{"compound": "Cs4Bi2O5", "space_group": "Cm", "method": "MACE-MPA-0+D3(BJ) (machine-learned potential)", "formation energy [eV/atom]": -1.50}
{"compound": "Hf3ZrMo2Si4", "space_group": "Amm2", "method": "HISS", "calculated E_g [eV]": 0.00}